{"formula": "In5As3S3", "sg": "Pm, #6", "case": "point defect Sb_S (2-fold site), 1 out of 9", "xc": "HSE06", "calculated widest gap near the Fermi level [eV]": 0.681, "calculated gap between filled and empty levels [eV]": 0.000}
{"formula": "Nb5In (110) surface", "sg": "P4/mmm, #123", "case": "7.2 Å slab", "xc": "r²SCAN+rVV10", "remark": "doubtful: it includes the strain energy of another functional's geometry", "surface energy [J/m2]": 2.4}
{"formula": "ordered Mg0.5Cd0.5HfTiO5", "sg": "Cm, #8", "xc": "HSE06", "calculated band gap [eV]": 4.8}
{"formula": "ordered Ga0.375Al0.625As0.875Sb0.125", "sg": "Cm, #8", "case": "neutral point defect V_As (site 6 of 7), relative to the pure elements, supercell of 32 atoms", "xc": "r2SCAN", "defect formation energy [eV]": 4.2}